Computed values

When In4GaB2P7 (Imm2) is calculated with r2SCAN, the median of the energy distribution of optical transitions is 4.471 eV.

We ran optB88-vdW on ordered Si<sub>0.5</sub>Ge<sub>0.5</sub>O<sub>2</sub> (#82) and found that its median of the energy distribution of optical transitions is 10.72 eV.

We ran r²SCAN+D3(BJ) on selenium(IV) oxide (SeO<sub>2</sub>) (#135) (sheared by +6.75% between the [110] and [001] axes) and found that its median of the energy distribution of optical transitions is 7.221 eV, its E<sub>strained</sub> − E<sub>unstrained</sub> is 1.901 meV/atom and its σ<sub>shear</sub> is 0.690 GPa.

We ran r2SCAN on Zn<sub>2</sub>MgWO<sub>6</sub> (#14) and found that its median of the energy distribution of optical transitions is 6.427 eV.

When SiC<sub>2</sub>N<sub>4</sub> (#224) (+2.4% isotropic strain within the (111) plane) is calculated with r2SCAN, the median of the energy distribution of optical transitions is 6.934 eV, the E<sub>strained</sub> − E<sub>unstrained</sub> is -1.481 meV/atom and the mean in-plane stress (negative in compression) is -0.302 GPa.

When Zn<sub>4</sub>PbGeO<sub>8</sub> (#12) is calculated with PBEsol, the median of the energy distribution of optical transitions is 6.910 eV.

When SrCaBi<sub>4</sub>O<sub>8</sub> (#8) is calculated with rev-vdW-DF2, the median of the energy distribution of optical transitions is 5.733 eV.

We ran rev-vdW-DF2 on Ga3AlSe3S (P3m1) and found that its median of the energy distribution of optical transitions is 4.672 eV.

When ordered Sc<sub>0.2</sub>Al<sub>0.8</sub>N (#71) is calculated with M11, the median of the energy distribution of optical transitions is 16.27 eV.

When KNiO6I (P312) (+2.4% uniaxial strain along [0001], other dimensions held) is calculated with PBEsol, the median of the energy distribution of optical transitions is 3.367 eV, the E<sub>strained</sub> − E<sub>unstrained</sub> is 0.936 meV/atom and the tension-positive uniaxial stress is 1.270 GPa.

When ordered Sn<sub>0.75</sub>Ge<sub>0.25</sub>Te (#13) is calculated with LDA, the median of the energy distribution of optical transitions is 1.405 eV.

We ran HSE06 on MgAg<sub>2</sub>GeSe<sub>4</sub> (#42) and found that its median of the energy distribution of optical transitions is 6.010 eV and its energy relative to the ordered I-4 structure is 19.46 meV/atom.

When CsK<sub>2</sub>TlCl<sub>4</sub> (#10) is calculated with HSE06+BSE, the median of the energy distribution of optical transitions is 7.231 eV.

We ran r2SCAN on InGaAl8As4Sb6 (Pm) and found that its median of the energy distribution of optical transitions is 4.113 eV.

When calcium tungsten oxide (CaWO<sub>4</sub>) (#88) (sheared by +2.25% between the [110] and [001] axes) is calculated with PBEsol, the median of the energy distribution of optical transitions is 8.035 eV, the E<sub>strained</sub> − E<sub>unstrained</sub> is 0.571 meV/atom and the σ<sub>shear</sub> is 0.628 GPa.

We ran HSE06+BSE on Mg2Sn3ZnO6 (Pm) and found that its median of the energy distribution of optical transitions is 4.563 eV.

When NaScTe<sub>2</sub> (#166) is calculated with LAK, the median of the energy distribution of optical transitions is 4.040 eV.

We ran DD-RSH-CAM on SnSi5N8 (Pm) (+2.25% shear strain between [010] and [001]) and found that its median of the energy distribution of optical transitions is 12.04 eV.

We ran PBEsol on diantimony trioxide (Sb<sub>2</sub>O<sub>3</sub>) (#167) and found that its median of the energy distribution of optical transitions is 5.472 eV.

When krypton (Kr) (#225) is calculated with HSE06+BSE, the median of the energy distribution of optical transitions is 10.10 eV.

When Pd<sub>3</sub>ZnO<sub>6</sub> (#65) (-1.5% [010] uniaxial strain) is calculated with mBJ, the median of the energy distribution of optical transitions is 3.406 eV.

We ran r2SCAN on Ba<sub>3</sub>PbO<sub>4</sub> (#38) and found that its median of the energy distribution of optical transitions is 6.951 eV.

When CuPN<sub>2</sub> (#122) (-2.4% [001] uniaxial strain) is calculated with r2SCAN, the median of the energy distribution of optical transitions is 8.501 eV, the E<sub>strained</sub> − E<sub>unstrained</sub> is 3.740 meV/atom and the tension-positive uniaxial stress is -4.996 GPa.

When lead(II) metasilicate (PbSiO<sub>3</sub>) (#59) (at the lattice parameters of PbCO<sub>3</sub>) is calculated with HSE06+BSE, the median of the energy distribution of optical transitions is 6.818 eV.

When RhAsS (#31) (at the lattice parameters of CoAsS) is calculated with HSE06+BSE, the median of the energy distribution of optical transitions is 4.137 eV.

When zinc metatitanate (ZnTiO<sub>3</sub>) (#62) (at the lattice parameters of CdTiO<sub>3</sub>) is calculated with HSE06, the median of the energy distribution of optical transitions is 6.767 eV.

When calcium fluoride hydride (CaHF) (#215) is calculated with HSE06+BSE, the median of the energy distribution of optical transitions is 7.514 eV.

We ran mTASK on MgZnGa<sub>2</sub>Al<sub>2</sub>O<sub>8</sub> (#44) (-0.5% isotropic strain within the (001) plane) and found that its median of the energy distribution of optical transitions is 14.46 eV.

We ran MS2 on Ca<sub>5</sub>Bi<sub>2</sub>O<sub>2</sub> (#123) and found that its median of the energy distribution of optical transitions is 3.611 eV.

We ran MGGAC on BeCu<sub>2</sub>GeS<sub>4</sub> (#82) (-1.5% isotropic strain within the (001) plane) and found that its median of the energy distribution of optical transitions is 6.392 eV.

When BNH<sub>5</sub>Br (#36) is calculated with HSE06+BSE, the median of the energy distribution of optical transitions is 8.748 eV.

We ran r²SCAN+D3(BJ) on CdI2-type silicon(IV) sulfide and found that its median of the energy distribution of optical transitions is 6.906 eV.